Simulation summary

PBEsol predicts that WMo<sub>3</sub> (Cmmm) (-3% uniaxial strain along [010]) (remark: doubtful) has a mean Fermi velocity of 7.249 10⁵ m/s and an energy relative to the unstrained cell of 13.57 meV/atom. PBEsol gives FeMnSSe (R3m) (+2.4% biaxial strain in the (10-10) plane) a mean Fermi velocity of 2.942 10⁵ m/s, a largest spin moment on one atom of 3.381 μB, an energy relative to the unstrained cell of 9.010 meV/atom and a mean in-plane stress, positive in tension of 4.149 GPa. r2SCAN gives indium bismuthide (InBi) (R-3m) (remark: doubtful) a mean Fermi velocity of 12.28 10⁵ m/s. PBE predicts that Cu (I4/mmm) (remark: doubtful) has a mean Fermi velocity of 10.76 10⁵ m/s. PBEsol gives MgAgAs-type ErNiSb (-0.75% biaxial strain in the (001) plane) a mean Fermi velocity of 0.938 10⁵ m/s, a largest spin moment on one atom of 2.633 μB, an energy relative to the unstrained cell of 1.490 meV/atom and a mean in-plane stress, positive in tension of -1.622 GPa. r2SCAN predicts that AuCuSnBi (P3m1) (remark: doubtful) has a mean Fermi velocity of 8.250 10⁵ m/s. PBE gives PdAgCu2 (P4/mmm) (remark: doubtful) a mean Fermi velocity of 8.249 10⁵ m/s. PBE predicts that NiCu (Pm-3m) has a mean Fermi velocity of 2.122 10⁵ m/s and a largest spin moment on one atom of 0.183 μB. PBEsol predicts that RuCu<sub>3</sub> (Cmmm) has a mean Fermi velocity of 4.922 10⁵ m/s. r2SCAN predicts that cuprous aluminate (CuAlO<sub>2</sub>) (P3m1) has a mean Fermi velocity of 1.150 10⁵ m/s. PBEsol gives terbium nitride (TbN) (Fm-3m) a mean Fermi velocity of 0.674 10⁵ m/s and a largest spin moment on one atom of 6.020 μB. As measured, it has an ordered moment of 7 μB (rock salt, for Tb). PBE gives CoAl3 (Pm-3m) (-1.5% uniaxial strain along [111]) (remark: doubtful) a mean Fermi velocity of 5.504 10⁵ m/s. PBEsol gives In3Au (Fm-3m) (remark: doubtful) a mean Fermi velocity of 11.27 10⁵ m/s. rev-vdW-DF2 predicts that L12 LuAl<sub>3</sub> (on the lattice of LuGa3) (remark: doubtful) has a mean Fermi velocity of 7.160 10⁵ m/s. r2SCAN predicts that B2 PdCu (at 3 GPa) has a mean Fermi velocity of 4.362 10⁵ m/s. LDA predicts that titanium monosilicide (TiSi) (P4/nmm) (remark: doubtful) has a mean Fermi velocity of 2.642 10⁵ m/s.